DFT results

Compound	Case	Theory	Remark	Segregation energy from a substitutional site in bulk Ru (negative if bound) [eV]
Ru (hcp) sigma-7 (21-30)[0001] symmetric tilt boundary containing Ta	replacing ruthenium 1.1 Å from the grain-boundary plane, one solute atom for every 0.61 nm²	r2SCAN	this method missed its lab check	-0.46